Q: What does PET-MAD-S 1.6 (machine-learned potential) give for substitutional As on the Se site (next to 1 Hf and 2 Ta) in a sheet of HfTaPtSe6 (1 in 18)?
A: The substitution energy E_sub is 1.11 eV.

Q: What does r²SCAN give for L12 Pd3Pt in Pm-3m?
A: The Debye temperature (elastic) is 252.5 K.